Computed values

TeO2 (amorphous), reaction Te-O + NH3 → Te-NH2 + H-O of one molecule with one Te-O bond, at one 2.12 Å bond picked for a low product, with the attacked Te bonded to 4 O, and the leaving O to 2 Te at an angle of 141° to the bond / rev-vdW-DF2 on r²SCAN+rVV10 geometries (remark: barely checked against measurements; a learned potential made the glass; other bonds change too; probably about 0.2 eV too low, to judge by coupled cluster on molecules; the highest of 2 saddles) / Ea (from the molecule's lowest state next to the bond): 0.10 eV
the reaction P(CH3)3* → P(CH3)2* + CH3* on Al/Cu-terminated η2-CuAl(001) (axes b < c < a) / rev-vdW-DF2 (remark: not checked against measurements) / reaction energy with each species adsorbed separately: -0.59 eV
NiSi2 (Fm-3m), copper diffusion by exchange with a vacancy, on Ni's site, paired with a vacancy of Ni / RPBE on r²SCAN geometries (remark: the same calculation in r2SCAN missed its lab check; an upper bound) / activation energy for diffusion with a frozen-in vacancy concentration: 2.81 eV
gaseous SnMe3Ph, name: trimethyl(phenyl)tin / G0W0@ωB97X-D3(BJ)//ωB97X-D3(BJ) (remark: not checked against measurements) / ionisation energy of occupied level 14, counted from the highest, degenerate levels grouped: 19.3 eV / ionisation energy of occupied level 15, counted from the highest, degenerate levels grouped: 21.8 eV / ionisation energy of occupied level 16, counted from the highest, degenerate levels grouped: 22.3 eV / ionisation energy of occupied level 17, counted from the highest, degenerate levels grouped: 23.3 eV / ionisation energy of occupied level 18, counted from the highest, degenerate levels grouped: 26.1 eV
zinc-blende AsB, phosphorus interstitial, charge -1 / r²SCAN + T-matrix (remark: not checked against measurements) / f_res,min from the phonon scattering phase shifts, sharp or broad resonance: 3.8 THz
zircon (O4SiZr), iridium-for-silicon substitution / r²SCAN with HSE06 band edges (remark: spin-orbit coupling matters here, and is left out; less sure for a partly filled d or f shell; an unsure finite-size correction; a charge may not be stable; the host's gap may be too narrow) / transition level ε(-3/-4) measured from the VBM: 5.12 eV / transition level ε(-3/-4) measured down from the CBM: 1.33 eV
Zn2SnO4 (P4122), La on Sn's site, in the growth that favours it most, with chemical potentials relative to the elements of -8.19 eV for La and -3.41 eV for Sn / r²SCAN with HSE06 band edges (remark: not checked against measurements) / E_form at the VBM (q = -1): 5.10 eV / formation energy (EF = Eg/2): 3.46 eV
an interstitial N2 molecule in amorphous Ga-Zn oxide (Ga:Zn = 1:1), mean over sites beside voids, Fermi level at the conduction band minimum, against N2 gas / HSE (remark: a learned potential made the glass; not checked against measurements; without dispersion) / energy required to form the defect in charge state 0: 1.22 eV
a-SiO2 slab carrying 1.4 free OH per nm² of surface, etch step (*O)SiF3 + H2O(g) → *OH + SiF3(OH)(g) (H2O breaking the last Si-O back bond; once the site has reacted with 2 HF), at the Si that starts bonded to F at 1.56, F at 1.57, F at 1.58 and O at 1.59 Å, whose 1.59 Å bond breaks, 1.45 nm² cell / r²SCAN+rVV10 (remark: not checked against measurements; one patch of a glass that a learned potential made; one site of one small amorphous model; the surface is metastable, as it has a lower form) / energy of adsorption before reaction (negative = favourable): -0.63 eV / ΔE (separated reactants → separated products): 0.43 eV / reaction energy from separated reactants to adsorbed products: -0.47 eV / desorption energy E_des of the volatile product: 0.90 eV
monoclinic O2Zr, titanium-for-zirconium substitution next to a magnesium-for-zirconium substitution, in its lowest form at each charge / r²SCAN (remark: not checked against measurements) / lowest eigenvalue of the elastic dipole tensor in charge state 0 (positive for lattice expansion): -14.0 eV / intermediate eigenvalue of the elastic dipole tensor in charge state 0 (positive for lattice expansion): -6.9 eV / P1 in the 0 charge state (elastic dipole principal values ordered P1 ≥ P2 ≥ P3, positive for dilatation of the crystal): -0.7 eV
initially bare 4H-SiC(11-20) slab + 22.4 O nm⁻², removal of one surface atom as CO2(g), 1.07 nm² cell / HSE06//r²SCAN+rVV10 (remark: not checked against measurements; a lower structure may exist; a rebuilt layer, which a real surface needn't reach; an upper bound) / minimum removal energy over the sites sampled, any ligands coming from the surface: 1.10 eV
Sc(MeCp)3 adsorbed on Sc/Si-terminated ScSi(010) (axes c < a < b) / detailed balance with unit sticking on optB88-vdW//rev-vdW-DF2 (remark: the same calculation in rev-vdW-DF2 missed its lab check on binding energies; an adsorbed state has a lower form, perhaps behind a barrier) / common logarithm of the desorption rate coefficient k_des in s⁻¹ at 200 °C: -2.0 / common logarithm of the desorption rate coefficient k_des in s⁻¹ at 300 °C: 1.8 / common logarithm of the desorption rate coefficient k_des in s⁻¹ at 400 °C: 4.5
loss of SiH3 from adsorbed SiH3CH3, giving CH3* and SiH3*, on Si-terminated TaSi2(10-12) already carrying 7.9 CH3O per nm², 1.53 nm² cell / RPBE//rev-vdW-DF2 (remark: the surface itself rearranges; the layer rearranges into a lower form than its reference; an adsorbed state may be short-lived; it may split as it lands; the layer has a lower arrangement that the search missed; the barrier may be too high, as the path starts above the reactants' lowest state; counts from the reactant's rearranged layer; the top may be too high, as its layer is in a higher form than the reactant's; the search may have missed a lower arrangement of the layer; may include a further rebuilding of the surface; the reactant is unbound in this method, so this means little) / activation energy (Ea) relative to the adsorbed reactant state: 5.09 eV
Al2SiO5 (amorphous), one Ne atom, at one cell's bottleneck, in a ring of 4 Al, 2 Si and 6 O atoms, centred 1.86 Å from the nearest atom of the undisturbed glass, closest contact Ne to O 2.25 Å / r²SCAN+rVV10 (remark: not checked against measurements; a learned potential made the glass) / bottleneck energy of the easiest permeation path through the glass, relative to the permeant in vacuum: 1.61 eV / bottleneck energy of the easiest diffusion path through the glass, relative to the most stable site: 1.73 eV / permeation-barrier zero-point correction ΔE_ZPE: 0.04 eV
loss of one ligand from Rh(acac)2* to give Rh(acac)* + acac* on Rh(100), acac: acetylacetonate / r²SCAN+rVV10//rev-vdW-DF2 (remark: the same calculation in rev-vdW-DF2 missed its lab check; DFT didn't follow the whole path) / activation energy (Ea) relative to the adsorbed reactant state: 0.78 eV
anatase O2Ti (I41/amd), nitrogen-for-oxygen substitution next to an aluminum-for-titanium substitution, charge +1, spin 1/2, about Cs symmetry, nucleus: N with 1 O at 1.33 Å, 1 Al at 1.88 Å and 1 Ti at 1.95 Å, part of the defect and with the most spin / PBEsol on HSE06 geometries / isotropic part of the nitrogen-14 hyperfine tensor: 13.6 MHz / nitrogen-14 anisotropic hyperfine parameter (A∥ − a)/2: 29.1 MHz / e²Qq/h (¹⁴N): -4.80 MHz / N↑ − N↓ in the atom's Voronoi cell: 0.560 electrons